Computed values

| crystal | symmetry | functional | result | expt. |
|---|---|---|---|---|
| SrBa₂TeO₆ | R-3, #148 | HSE06 with independent particles | Vd (HSE06 bands) 48.9; ε∞ (HSE06-IPA) 3.41; linear absorption coefficient at a wavelength of 193 nm from HSE06 hybrid-functional bands 9.41 per μm | - |
| ZrMnO₃ | R3c, #161 | HSE06 with independent particles | Vd (HSE06 bands) 32.1; ε∞ (HSE06-IPA) 4.07; linear absorption coefficient at a wavelength of 193 nm from HSE06 hybrid-functional bands 26.33 per μm | - |
| Rb2AgScF6 | Fm-3m | HSE06 with independent particles | Vd (HSE06 bands) 77.6; ε∞ (HSE06-IPA) 2.22 | - |
| Sn₂Ti₃O₁₀ | Cmm2, #35 | HSE06 with independent particles | Vd (HSE06 bands) 22.4; ε∞ (HSE06-IPA) 4.65; linear absorption coefficient at a wavelength of 193 nm from HSE06 hybrid-functional bands 67.48 per μm | - |
| FeLaBaO₄ | I4mm, #107 | HSE06 with independent particles | Vd (HSE06 bands) 24.8; ε∞ (HSE06-IPA) 4.29; linear absorption coefficient at a wavelength of 193 nm from HSE06 hybrid-functional bands 34.42 per μm | - |
| LiScF4 | I41/a | HSE06 with independent particles | Vd (HSE06 bands) 83.4; ε∞ (HSE06-IPA) 2.27; linear absorption coefficient at a wavelength of 193 nm from HSE06 hybrid-functional bands 0 per μm | - |
| Mn₃Tl₂F₈ | C2/m, #12 | HSE06 with independent particles | Vd (HSE06 bands) 32.7; ε∞ (HSE06-IPA) 2.57; linear absorption coefficient at a wavelength of 193 nm from HSE06 hybrid-functional bands 35.44 per μm | - |
| Mn₃Ca₂O₈ | C2/m, #12 | HSE06 with independent particles | Vd (HSE06 bands) 16.4; ε∞ (HSE06-IPA) 4.67; linear absorption coefficient at a wavelength of 193 nm from HSE06 hybrid-functional bands 87.93 per μm | - |
| hexagonal dipotassium hexafluoromanganate | - | HSE06 with independent particles | Vd (HSE06 bands) 42.5; ε∞ (HSE06-IPA) 2.26 | - |
| RuBa₃NaO₆ | R-3c, #167 | HSE06 with independent particles | Vd (HSE06 bands) 9.8; ε∞ (HSE06-IPA) 4.38; linear absorption coefficient at a wavelength of 193 nm from HSE06 hybrid-functional bands 56.60 per μm | - |
| Ta₂Cr₂O₁₁ | R-3m, #166 | HSE06 with independent particles | Vd (HSE06 bands) 14.1; ε∞ (HSE06-IPA) 4.47; linear absorption coefficient at a wavelength of 193 nm from HSE06 hybrid-functional bands 89.48 per μm | - |
| K2MoF5 | C2/c | HSE06 with independent particles | Vd (HSE06 bands) 71.1; ε∞ (HSE06-IPA) 2.09; linear absorption coefficient at a wavelength of 193 nm from HSE06 hybrid-functional bands 1.67 per μm | - |
| epsilon-bismuth sesquioxide | - | HSE06 with independent particles | Vd (HSE06 bands) 19.2; ε∞ (HSE06-IPA) 4.75; linear absorption coefficient at a wavelength of 248 nm from HSE06 hybrid-functional bands 36.57 per μm | - |
| YLi₃S₃ | R-3, #148 | HSE06 with independent particles | Vd (HSE06 bands) 19.0; ε∞ (HSE06-IPA) 4.38; linear absorption coefficient at a wavelength of 193 nm from HSE06 hybrid-functional bands 64.24 per μm | - |
| NaCl-type strontium monoxide | - | HSE06 with independent particles | Vd (HSE06 bands) 37.7; ε∞ (HSE06-IPA) 3.23; linear absorption coefficient at a wavelength of 193 nm from HSE06 hybrid-functional bands 23.50 per μm | electronic permittivity = 3.31 (square of refractive index) |
| Sr₅BaO₆ | C2/m, #12 | HSE06 with independent particles | Vd (HSE06 bands) 35.9; ε∞ (HSE06-IPA) 3.31; linear absorption coefficient at a wavelength of 193 nm from HSE06 hybrid-functional bands 26.41 per μm | - |
| VNiF₆ | R-3, #148 | HSE06 with independent particles | Vd (HSE06 bands) 25.0; ε∞ (HSE06-IPA) 2.67; linear absorption coefficient at a wavelength of 193 nm from HSE06 hybrid-functional bands 34.721 per μm | - |
| V2WO8 | Cm | HSE06 with independent particles | Vd (HSE06 bands) 15.1; ε∞ (HSE06-IPA) 4.85; linear absorption coefficient at a wavelength of 248 nm from HSE06 hybrid-functional bands 39.38 per μm | - |
| dicesium chromate | Pnma, #62 | HSE06 with independent particles | Vd (HSE06 bands) 24.4; ε∞ (HSE06-IPA) 3.29; linear absorption coefficient at a wavelength of 193 nm from HSE06 hybrid-functional bands 43.85 per μm | - |
| Rb2PdF5 | P4/mmm | HSE06 with independent particles | Vd (HSE06 bands) 3.0; ε∞ (HSE06-IPA) 2.69; linear absorption coefficient at a wavelength of 193 nm from HSE06 hybrid-functional bands 34.59 per μm | - |
| Sn₇TiO₁₆ | Immm, #71 | HSE06 with independent particles | Vd (HSE06 bands) 31.5; ε∞ (HSE06-IPA) 3.82; linear absorption coefficient at a wavelength of 193 nm from HSE06 hybrid-functional bands 32.39 per μm | - |
| calcite-type iron(III) borate | - | HSE06 with independent particles | Vd (HSE06 bands) 18.1; ε∞ (HSE06-IPA) 3.96; linear absorption coefficient at a wavelength of 193 nm from HSE06 hybrid-functional bands 37.64 per μm | - |
| ZnMo2O7 | P21 | HSE06 with independent particles | Vd (HSE06 bands) 25.0; ε∞ (HSE06-IPA) 3.38; linear absorption coefficient at a wavelength of 193 nm from HSE06 hybrid-functional bands 70.01 per μm | - |
| double perovskite lanthanum magnesium titanate | - | HSE06 with independent particles | Vd (HSE06 bands) 35.3; ε∞ (HSE06-IPA) 4.28; linear absorption coefficient at a wavelength of 193 nm from HSE06 hybrid-functional bands 45.88 per μm | - |